DFT results

Q: What does ωB97M-V//ωB97X-D3(BJ) give for gaseous FeI(CO)3 (name: tricarbonyliodoiron) (remark: a ground state's spin is unsure)?
A: The Fe 3d contribution to the orbital from which the electron is removed in vertical ionisation is 76 %, the C 2p contribution to the orbital from which the electron is removed in vertical ionisation is 8 %, the I 5p contribution to the orbital from which the electron is removed in vertical ionisation is 8 %, the O 2p contribution to the orbital from which the electron is removed in vertical ionisation is 7 % and the rms radius of the orbital vacated by ionization without geometry relaxation is 1.4 Å.

Q: What does ωB97M-V//ωB97X-D3(BJ) give for gaseous FeH(CO)2 (name: dicarbonylhydridoiron) (remark: a ground state's spin is unsure)?
A: The Fe 3d contribution to the orbital from which the electron is removed in vertical ionisation is 48 %, the C 2p contribution to the orbital from which the electron is removed in vertical ionisation is 18 %, the H 1s contribution to the orbital from which the electron is removed in vertical ionisation is 14 %, the O 2p contribution to the orbital from which the electron is removed in vertical ionisation is 11 %, the Fe 4s contribution to the orbital from which the electron is removed in vertical ionisation is 4 % and the rms radius of the orbital vacated by ionization without geometry relaxation is 1.7 Å.

Task: estimate the ωB97M-V//ωB97X-D3(BJ) result for gaseous FeF(CO)2 (name: dicarbonylfluoroiron) (remark: a ground state's spin is unsure).
Answer: Fe 3d contribution to the orbital from which the electron is removed in vertical ionisation 54 %, C 2p contribution to the orbital from which the electron is removed in vertical ionisation 21 %, O 2p contribution to the orbital from which the electron is removed in vertical ionisation 13 %, F 2p contribution to the orbital from which the electron is removed in vertical ionisation 5 %, hole-orbital weight outside the occupied free-atom shells (vertical ionization) 4 % and rms radius of the orbital vacated by ionization without geometry relaxation 1.6 Å

Q: What does ωB97M-V//ωB97X-D3(BJ) give for gaseous Fe(O2CH)2 (name: bis(formato)iron)?
A: The Fe 3d contribution to the orbital from which the electron is removed in vertical ionisation is 93 %, the O 2p contribution to the orbital from which the electron is removed in vertical ionisation is 4 % and the rms radius of the orbital vacated by ionization without geometry relaxation is 0.9 Å.

Task: estimate the ωB97M-V//ωB97X-D3(BJ) result for gaseous Fe(allyl)2 (name: bis(allyl)iron).
Answer: Fe 3d contribution to the orbital from which the electron is removed in vertical ionisation 82 %, C 2p contribution to the orbital from which the electron is removed in vertical ionisation 14 % and rms radius of the orbital vacated by ionization without geometry relaxation 1.2 Å

Q: What does ωB97M-V//ωB97X-D3(BJ) give for gaseous Fe(CO)4(NCMe) (name: (acetonitrile)tetracarbonyliron)?
A: The Fe 3d contribution to the orbital from which the electron is removed in vertical ionisation is 61 %, the C 2p contribution to the orbital from which the electron is removed in vertical ionisation is 19 %, the O 2p contribution to the orbital from which the electron is removed in vertical ionisation is 13 %, the C 2s contribution to the orbital from which the electron is removed in vertical ionisation is 4 % and the rms radius of the orbital vacated by ionization without geometry relaxation is 1.5 Å.

Q: What does ωB97M-V//ωB97X-D3(BJ) give for gaseous FeCp2 (name: bis(cyclopentadienyl)iron)?
A: The Fe 3d contribution to the orbital from which the electron is removed in vertical ionisation is 87 %, the C 2p contribution to the orbital from which the electron is removed in vertical ionisation is 12 % and the rms radius of the orbital vacated by ionization without geometry relaxation is 1.1 Å.

Q: What does ωB97M-V//ωB97X-D3(BJ) give for gaseous FeCl(CO) (name: carbonylchloroiron)?
A: The Fe 3d contribution to the orbital from which the electron is removed in vertical ionisation is 72 %, the Cl 3p contribution to the orbital from which the electron is removed in vertical ionisation is 11 %, the C 2p contribution to the orbital from which the electron is removed in vertical ionisation is 9 %, the O 2p contribution to the orbital from which the electron is removed in vertical ionisation is 7 % and the rms radius of the orbital vacated by ionization without geometry relaxation is 1.4 Å.

Q: What does ωB97M-V//ωB97X-D3(BJ) give for gaseous FeF(CO)4 (name: tetracarbonylfluoroiron)?
A: The Fe 3d contribution to the orbital from which the electron is removed in vertical ionisation is 67 %, the C 2p contribution to the orbital from which the electron is removed in vertical ionisation is 10 %, the C 2s contribution to the orbital from which the electron is removed in vertical ionisation is 9 %, the F 2p contribution to the orbital from which the electron is removed in vertical ionisation is 5 %, the O 2p contribution to the orbital from which the electron is removed in vertical ionisation is 5 % and the rms radius of the orbital vacated by ionization without geometry relaxation is 1.3 Å.

Task: estimate the ωB97M-V//ωB97X-D3(BJ) result for gaseous Fe(CO)4(OH2) (name: aquatetracarbonyliron).
Answer: Fe 3d contribution to the orbital from which the electron is removed in vertical ionisation 60 %, C 2p contribution to the orbital from which the electron is removed in vertical ionisation 19 %, O 2p contribution to the orbital from which the electron is removed in vertical ionisation 13 %, C 2s contribution to the orbital from which the electron is removed in vertical ionisation 4 % and rms radius of the orbital vacated by ionization without geometry relaxation 1.5 Å